Calculated properties

Hf2Mn [C2/m] was studied in PBEsol, where its mean Mn-site bond distance (CN = 8) equals 2.679 angstrom.